compound, symmetry, case, theory, remark, isotropic ⁹¹Zr HFCC [MHz]
monoclinic ZrO2, P21/c, "Ag on Zr's site, charge 0, spin 1/2, about C1 symmetry, nucleus: Zr with 7 O at 2.06 to 2.25 Å, 4.76 Å from the atom with the most spin", PBEsol on HSE06 geometries, "a lower, rearranged state exists; the isotropic part is numerically unsure by about 3 MHz; the isotropic part lacks core polarization", -4.42